Calculated properties

B1 Mg2 Pt6 (Fm$\bar{3}$m), magnesium-site cadmium, 1/8 substitution / optPBE-vdW (remark: doubtful: it includes the strain energy of another functional's geometry) / substitutional energy 1.56 eV
CuInSnTe3Se (P1) / HSE06 / enthalpy of mixing ΔH$_{mix}$ from the I$\bar{4}$ end members CuInSnTe$_{4}$ and CuInSnSe$_{4}$ 6.425 meV/atom